Computed values

Au3 Sb4 Y3 (I-43d) was studied in DFT (r2SCAN), where its average Bader charge of Y equals 1.80 e, its average Bader charge of Au equals -1.21 e and its average Bader charge of Sb equals -0.44 e.